Simulation summary

- Zn$_{2}$AgZr$_{3}$ in No. 123: HSE06 (remark: without LO-TO splitting) top optical phonon 185 cm-1
- MoHfTi$_{2}$C$_{4}$ in No. 10: PET-MAD-S 1.6 (machine-learned potential) (remark: without LO-TO splitting) top optical phonon 724 cm-1
- WTaS$_{2}$Te$_{2}$ in No. 156: r²SCAN+rVV10 (remark: without LO-TO splitting) top optical phonon 378 cm-1
- Sn$_{6}$SiO$_{8}$ in No. 216, at 7.5 GPa: HISS (remark: without LO-TO splitting) top optical phonon 939 cm-1
- SnBeSeTe in P63mc: BEEF-vdW (remark: without LO-TO splitting) top optical phonon 448 cm-1
- stannite-type CZSiS: r2SCAN (remark: without LO-TO splitting) top optical phonon 501 cm-1
- Sc3PtZn3Si2 in P-62m: PET-MAD-S 1.6 (machine-learned potential) (remark: without LO-TO splitting) top optical phonon 313 cm-1
- Al$_{4}$Ru$_{2}$Ti$_{3}$Sc$_{3}$ in No. 139, +2.25% shear strain between [100] and [001]: PET-MAD-S 1.6 (machine-learned potential) (remark: without LO-TO splitting) top optical phonon 343 cm-1
- GaAl$_{4}$Ni in No. 123, on the lattice of NiAl4Si: PET-OMat-S (machine-learned potential) (remark: without LO-TO splitting) top optical phonon 321 cm-1
- RhY$_{2}$Si in No. 38: PBEsol (remark: without LO-TO splitting) top optical phonon 314 cm-1
- TaTi$_{5}$ in No. 65: EAM (force field) (remark: without LO-TO splitting) top optical phonon 288 cm-1
- Li$_{5}$PS in No. 123, +0.8% uniaxial strain along [001]: r2SCAN (remark: without LO-TO splitting) top optical phonon 485 cm-1
- MoTa$_{3}$ in No. 71, on the lattice of Zr3Mo: SevenNet-0 (machine-learned potential) (remark: doubtful: it relaxed to a cell whose proportions differ from the given one's by over 8%; without LO-TO splitting) top optical phonon 99 cm-1
- Al$_{2}$InNAs$_{2}$ in No. 8, on the lattice of InAl2NSb2: r2SCAN (remark: without LO-TO splitting) top optical phonon 828 cm-1
- Al$_{4}$AgCa in No. 216: PBEsol (remark: without LO-TO splitting) top optical phonon 403 cm-1
- Al$_{2}$AgPt$_{2}$Ru in No. 115: PBEsol (remark: without LO-TO splitting) top optical phonon 326 cm-1